DFT results

## (110)-oriented silicon in which every top surface atom carries one H atom, etch step (*Si)(*SiH)2Si• + CF3I(g) → (*Si)(*SiH)2SiI + CF3(g) (the dangling bond taking I from CF3I), 1.25 nm² slab model
r²SCAN+rVV10 results
remark: this method missed its lab check on barriers; a barrierless path may exist; semilocal DFT tends to lower or remove radicals' barriers; the saddle may be that of another motion
activation barrier (from the adsorbed state): 0.03 eV
transition-state energy (relative to the separated reactants): -0.24 eV
reverse barrier (from the adsorbed products): 0.52 eV
overall barrier (largest rise from any state to a later one, desorption included): 0.16 eV

## diffusion of the pair of substitutional P and a vacancy on Ru sites along the Σ7 (321)[-111] symmetric tilt grain boundary in CsCl-type RuAl
RPBE results
remark: not checked against measurements; the defect's lowest form includes an antisite, and might come apart
segregation energy from the same defect in bulk RuAl (negative if bound): -2.52 eV

## Sr/Si co-doped rocksalt AlN with 8.33% Sr and 8.33% Si on the cation sites, fully relaxed Al40Sr4Si4N48 supercell, one special quasi-random structure
r²SCAN+rVV10 results
effective coordination number of N: 4.8
mean bond length of N: 1.999 Å

## amorphous In-Ga-Zn oxide (In:Ga:Zn = 10:1:1), O atom (bonded to 2 In and 1 Ga; 1.93 Å from the defect) at interstitial H (charge -1; as a hydroxyl; nearest metals In at 2.5 Å, In at 2.7 Å, In at 2.8 Å, Ga at 2.8 Å and Ga at 2.9 Å)
LAK on r²SCAN geometries results
remark: such values missed their lab check; a learned potential made the glass; it may ionize in a larger cell; metals trap two of the electrons, and in HSE06 such forms are almost never as stable as charge +1
quadrupole coupling C_Q of ¹⁷O: 4.09 MHz

## monoclinic HfO2 (P2_1/c), Sc_{Hf}-In_{Hf} pair, charge -1, spin 1/2, about C1 symmetry, nucleus: Sc with 7 O at 2.09 to 2.26 Å, part of the defect, 2.1 Å from the atom with the most spin
PBEsol on HSE06 geometries results
remark: not checked against measurements; a lower, rearranged state exists
quadrupole coupling eQVzz/h of ⁴⁵Sc: -13.4 MHz

## rhombohedral Bi2Te3 (R-3m), Zr_{Bi}
DD-RSH-CAM results
distance from the Zr atom to its nearest neighbour, Te (charge +1): 2.90 Å
displacement of the Zr atom from the lattice site (charge +1): 0.23 Å

## N2H4 adsorbed on Rh(111) with a precoverage of 3.0 PF3 nm⁻², lateral cell area: 1.01 nm²
rev-vdW-DF2 results
remark: this method missed its lab check on clean surfaces
adsorption energy (negative if bound): -1.82 eV
change in adsorption energy from the clean surface (positive if weaker): -0.25 eV

## the gas-phase ligand exchange PtH2(MeCp)(CH3) + SiH4 → PtH3(MeCp) + SiH3CH3
ωB97X-D3(BJ) results
reaction entropy at 298 K and 1 bar: 17.1 J/(mol K)
zero-point contribution to the reaction enthalpy: 2.0 kJ/mol